DFT results

Crystal  Symmetry  Method  Ratio of the highest to the middle plasma frequency in r2SCAN
Hf2SeBr5  Amm2  DFT (r2SCAN)  11.6
H1 I6 Zr2  Amm2, no. 38  DFT (r2SCAN)  9.2